Calculated properties

1. the product complex of the gas-phase ligand exchange Ti(N(CH3)2)2Cl2 + Al(CH3)3 → Ti(N(CH3)2)(CH3)Cl2 + Al(N(CH3)2)(CH3)2, singlet: ωB97X-D3(BJ) Ti-N distance (bond that the reaction breaks) 2.12 Å, Ti-N Mayer bond order (bond that the reaction breaks) 0.61, Al-C distance (bond that the reaction breaks) 3.83 Å, Al-C Mayer bond order (bond that the reaction breaks) 0.00, Ti-C distance (bond that the reaction forms) 2.02 Å, Ti-C Mayer bond order (bond that the reaction forms) 1.28
2. gas-phase protolysis Ti(N(CH3)2)4 + CH3CH(CH3)OH → Ti(CH3CH(CH3)O)(N(CH3)2)3 + HN(CH3)2: ωB97X-D3(BJ) Ti-N distance (reacting bond in the first reactant) 1.90 Å, Ti-N Mayer bond order (reacting bond in the first reactant) 0.96, Hirshfeld charge on the Ti in the first reactant 0.51 e, H-O distance (reacting bond in the second reactant) 0.96 Å, H-O Mayer bond order (reacting bond in the second reactant) 0.98